Computed values

With r2SCAN+SOC, we obtain for BiLi3S4 (space group I-42m) an E_f of -0.84 eV atom⁻¹.
Calculations on AuYO2 (space group R-3m) with HSE06 yield an E_f of -2.39 eV atom⁻¹.
Calculations on BaAu2SnTe2Se2 (space group C2) with r2SCAN yield an E_f of -0.73 eV atom⁻¹.
Calculations on Hg3PI3 (space group Pm) with PBEsol yield an E_f of -0.32 eV atom⁻¹.
Calculations on Al3PtZr2 (space group P3m1) with vdW-DF-cx (remark: doubtful: it includes the strain energy of another functional's geometry) yield an E_f of -0.28 eV atom⁻¹.
With r2SCAN+rVV10, we obtain for W3Mo6MnCr2 (space group Imm2) an E_f of 0.14 eV atom⁻¹.
Calculations on InYS2 (space group R-3m) with SOGGA yield an E_f of -1.38 eV atom⁻¹.
Calculations on Pt2SnHfSe8 (space group P2/m) with optB88-vdW yield an E_f of -0.59 eV atom⁻¹.
Calculations on barium metaplumbate (space group Imma) with PBEsol yield an E_f of -1.78 eV atom⁻¹.
With r2SCAN, we obtain for Ni2CaP2 (space group I4/mmm) an E_f of -0.93 eV atom⁻¹.
Calculations on LiSrSb (space group P4/nmm) with PBEsol yield an E_f of -0.97 eV atom⁻¹.
Calculations on AgLa2 (space group P4/mmm) with HSE06 yield an E_f of -0.18 eV atom⁻¹.
Calculations on Pb2RaBaF8 (space group P4/mmm) with HSE06 yield an E_f of -3.17 eV atom⁻¹.
With HSE06, we obtain for Al6MoZr (space group P4/mmm) an E_f of -0.44 eV atom⁻¹.
With r2SCAN, we obtain for TiTaNb2Ge2 (space group P4mm) an E_f of -0.45 eV atom⁻¹.
With SCAN, we obtain for tantalum digermanide (space group I4/mmm) an E_f of -0.22 eV atom⁻¹.
Calculations on Ir6WZr (space group P4/mmm) with r2SCAN+rVV10 yield an E_f of -0.61 eV atom⁻¹.
Calculations on ZrTaCN (space group Pmm2) with r2SCAN yield an E_f of -1.20 eV atom⁻¹.
Calculations on ZnCsAs (space group C2/m) with LDA (remark: doubtful: it includes the strain energy of another functional's geometry) yield an E_f of -0.40 eV atom⁻¹.
With PET-MAD-S 1.6 (machine-learned potential), we obtain for SnCuPTe (space group R3m) an E_f of -0.12 eV atom⁻¹.
With optPBE-vdW, we obtain for Cu2Ti (space group Cmcm) an E_f of -0.11 eV atom⁻¹.
With rMS-RPBEl, we obtain for Pd3Al (space group Pm-3m) an E_f of -0.66 eV atom⁻¹.
With LDA, we obtain for Al4S4IClBr2 (space group P1) (remark: doubtful: it includes the strain energy of another functional's geometry) an E_f of -1.24 eV atom⁻¹.
With MACE-MPA-0 (machine-learned potential), we obtain for GaInV4C2 (space group P-6m2) an E_f of -0.47 eV atom⁻¹.